Compound	Symmetry	Method	Stabilisation energy of the self-trapped hole relative to the delocalised hole [eV]	Energy of the self-trapped hole level above the valence band maximum [eV]
strontium bismuth tantalum oxide Sr2BiTaO6	R3, rhombohedral	r²SCAN	0.51	1.43
potassium sodium scandium bromide K2NaScBr6	P21/c, monoclinic	r²SCAN	0.91	2.46
RbSnBr2Cl	Pnma, orthorhombic	r2SCAN+rVV10	0.88	2.08
PON	Cc, monoclinic	r²SCAN	0.54	1.70
Y2BrF5	P21/c	r2SCAN+rVV10	0.91	2.49
KSnBr3	R-3	r2SCAN+rVV10	0.78	1.97
cesium lithium chloride CsLi2Cl3	I4/mmm, tetragonal	r2SCAN+rVV10	1.01	2.88
Si(HPO3)2	P-3, trigonal	r2SCAN+rVV10	0.63	2.05